Simulation summary

* In3GaTeSe3 (No. 6), ordered Pm structure with 33% unlike-atom pairs: r²SCAN+D3(BJ) (remark: doubtful: it includes the strain energy of another functional's geometry) energy relative to the Pm order with 39% unlike pairs -1.536 meV/atom